formula	case	method	remark	result
SiO2(101) (α-cristobalite, 4.9 F nm⁻²)	C atom (bonded to H, N and C; one of 2 alike) of intact adsorbed pyridine, adsorbate coverage of 0.61 per nm²	r²SCAN on r²SCAN+rVV10 geometries	-	ground-state q_Bader(C) 0.43 e; Bader charge of C with the core hole (hole charge included) -0.70 e; increase in the adsorbate's Bader electron population with the core hole (an overestimate of the charge transfer) 0.09
bare Mo(110)	C atom (bonded to H and 2 C, and to Mo of the surface; C-C 1.43 to 1.46 Å, C-surface Mo 2.25 Å; one of 2 alike) of intact adsorbed benzotriazole, coverage 0.89 per nm²	r²SCAN on r²SCAN+rVV10 geometries	-	ground-state q_Bader(C) -0.14 e; Bader charge of C with the core hole (hole charge included) -1.28 e; increase in the adsorbate's Bader electron population with the core hole (an overestimate of the charge transfer) 0.86; full span of initial-state C 1s XPS shifts within the set of like atoms (highest − lowest) 0.19 eV
monoclinic HfO2(-111) fluorinated to 18.3 F atoms/nm²	C atom (bonded to 3 H and O) of intact adsorbed MeOH, adsorbate coverage of 0.76 per nm²	r²SCAN on r²SCAN+rVV10 geometries	the surface is metastable, as it has a lower form; a bond of the surface opens	ground-state q_Bader(C) 0.36 e; Bader charge of C with the core hole (hole charge included) -0.60 e; increase in the adsorbate's Bader electron population with the core hole (an overestimate of the charge transfer) 0.13
adsorbate-free Ru(0001)	C atom (bonded to 3 H and Pt) of intact adsorbed Pt(MeCp)Me3, adsorbate coverage of 0.99 per nm²	r²SCAN on r²SCAN+rVV10 geometries	partly dissociated, with a bond stretched by over 18%; at best metastable, as a reacted form is lower; a charge-transfer final state, so the main line may lie higher	Bader charge of C with the core hole (hole charge included) -1.05 e; increase in the adsorbate's Bader electron population with the core hole (an overestimate of the charge transfer) 0.88
bare Si(100), with buckled dimers (p(2×2))	C atom (bonded to H and 2 C) of intact adsorbed acetylacetone (enol), coverage 0.85 per nm²	r²SCAN on r²SCAN+rVV10 geometries	at best metastable, as a reacted form is lower	ground-state q_Bader(C) 0.13 e; Bader charge of C with the core hole (hole charge included) -1.22 e; increase in the adsorbate's Bader electron population with the core hole (an overestimate of the charge transfer) 0.26